We ran r²SCAN+rVV10 on a neutral S atom on Si's site in Cl-covered Si(110) (1.25 nm² cell) (remark: this method missed its lab check; includes a rearrangement of the surface; includes the strain of a crowded layer; the dopant has lost some of that site's bonds) and found that its segregation energy from the sixth atomic layer to the third atomic layer (negative if favourable) is 0.00 eV.

When a neutral Sb atom on N's site in clean GaN(10-10) (1.32 nm² cell) is calculated with ωB97M-V//r²SCAN+rVV10 (remark: r2SCAN+rVV10 missed its lab check; includes a rearrangement of the surface), the segregation energy from the sixth atomic layer to the third atomic layer (negative if favourable) is -0.62 eV.

We ran RPBE//r²SCAN+rVV10 on a neutral Si atom on Ga's site in +3.0% biaxially strained clean GaAs(110) (1.44 nm² surface cell) (remark: r2SCAN+rVV10 missed its lab check; includes a rearrangement of the surface) and found that its segregation energy from the sixth atomic layer to the third atomic layer (negative if favourable) is -0.27 eV.